First-principles data

When Sc₂Mg₃Ru in P4/mmm is calculated with r²SCAN, the DOS at the Fermi level is 0.41 per eV per atom.